DFT results

balanced reaction Mo(PF₃)₆(g) + 9 N₂H₄(g) ⟶ Mo(s) + 18 HF(g) + 6 PH₃(g) + 9 N₂(g) | r²SCAN+rVV10//rev-vdW-DF2 (remark: this method missed its lab check, putting depositions too far uphill) | electronic reaction energy ΔEr 12.20 eV | reaction free energy at 200 °C with each gas at 1 bar -7.19 eV | reaction free energy at 300 °C with each gas at 1 bar -10.56 eV | reaction free energy at 400 °C with each gas at 1 bar -13.95 eV